DFT results

With HSE, we obtain for the (110) ordered Mg0.75Zn0.25O surface (#123) (Mg3ZnO4-terminated, with Mg3ZnO4 beneath, from the bulk band edges) an ionisation energy of 5.49 eV.

With r2SCAN+rVV10, we obtain for the (101) Sr4Bi2O surface (#139) (Sr-terminated, with Bi beneath, from the bulk band edges) an ionisation energy of 2.86 eV.

Calculations on a (110) slab of lanthanum copper oxide (La2CuO4) (#64) (Cu-terminated, with La beneath, from the bulk band edges) with r²SCAN yield an ionisation energy of 3.82 eV.

With r²SCAN, we obtain for the (10-10) La3BeAlS7 surface (#173) (terminated by a half layer of Al, with S beneath, from the bulk band edges) an ionisation energy of 5.43 eV.

With r2SCAN+rVV10, we obtain for the (010) K6Si2OS6 surface (#14) (K-terminated, with S and K beneath, from the bulk band edges) an ionisation energy of 3.87 eV.

Calculations on the (010) Zr6O11 surface (#25) (Zr3O5-terminated, with Zr3O6 beneath, from the bulk band edges) with r²SCAN yield an ionisation energy of 3.09 eV.

Calculations on the (31-1) surface of BaC2 (C2/c) (ending in BaC2 over BaC2, from the bulk band edges) with r²SCAN yield an ionisation energy of 4.60 eV.

With HSE, we obtain for the (103) chalcopyrite CuBS2 surface (terminated by a half layer of S, with Cu beneath, from the bulk band edges) an ionisation energy of 6.46 eV.

With r²SCAN, we obtain for the (10-10) BaAg2MgV2O8 surface (#147) (terminated by O (out of AgVO2), with AgVO (out of AgVO2) and O beneath, from the bulk band edges) an ionisation energy of 7.01 eV.

Calculations on a (10-10) slab of barium rhenium hydride (BaReH9) (#194) (H-terminated, with 4 H, Re and 2 H beneath, from the bulk band edges) with r²SCAN yield an ionisation energy of 7.74 eV.

With HSE, we obtain for the (001) β-nickel(II) oxalate surface (O-terminated, with O and C beneath, from the bulk band edges) an ionisation energy of 8.85 eV.

Calculations on the (010) surface of Ba3P4O13 (P-1) (ending in half a plane of Ba over O, from the bulk band edges) with r²SCAN yield an ionisation energy of 5.84 eV.

Calculations on the (110) surface of C4H6DyFO6 (C2/m) (ending in O over DyHO, from the bulk band edges) with HSE (remark: 4f levels left out) yield an ionisation energy of 8.50 eV.

With HSE, we obtain for the (110) Ga4SnSb2Se surface (#121) (terminated by a half layer of Ga2Sb2, with Ga2SnSe beneath, from the bulk band edges) an ionisation energy of 5.00 eV.

Calculations on the (01-120) CdAl4Sb4S surface (#160) (Al4Sb4-terminated, with CdS beneath, from the bulk band edges) with HSE yield an ionisation energy of 5.08 eV.

With r²SCAN, we obtain for the (101) surface of BaNd2CoS5 (I4/mcm) (ending in half a plane of S over Nd, from the bulk band edges) (remark: 4f levels left out) an ionisation energy of 5.61 eV.

Calculations on the (20-1) Tl2Cu2Hf3Se8 surface (#12) (Tl-terminated, with Se beneath, from the bulk band edges) with r2SCAN+rVV10 yield an ionisation energy of 4.34 eV.

With r²SCAN, we obtain for the (011) surface of CoGe (Pnma) (ending in Ge over Co, from the bulk band edges) an ionisation energy of 4.44 eV.

With HSE, we obtain for the (0001) surface of MgGeF6 (R-3) (ending in half a plane of Mg over 3 F, from the bulk band edges) an ionisation energy of 12.84 eV.

With HSE, we obtain for the (111) surface of ThTi2O6 (C2/c) (ending in O over O and TiO2, from the bulk band edges) an ionisation energy of 8.00 eV.

Calculations on a (013) slab of kukharenkoite-(La) (Ba2La(CO3)3F) (F-terminated, with 4 O beneath, from the bulk band edges) with r²SCAN yield an ionisation energy of 6.29 eV.

Calculations on the (110) Sc3WO7 surface (#20) (terminated by a half layer of O, with 2 O, O, Sc2W2, O, 2 O, 2 O and 2 O beneath, from the bulk band edges) with r2SCAN+U yield an ionisation energy of 6.00 eV.

Calculations on the (001) Zn3Mn3O8 surface (#12) (terminated by a half layer of Mn, with Zn beneath, from the bulk band edges) with HSE yield an ionisation energy of 4.45 eV.

Calculations on a (0001) slab of barium cadmium tantalate (Ba3CdTa2O9) (#164) (terminated by a half layer of Cd, with Ba beneath, from the bulk band edges) with HSE yield an ionisation energy of 4.74 eV.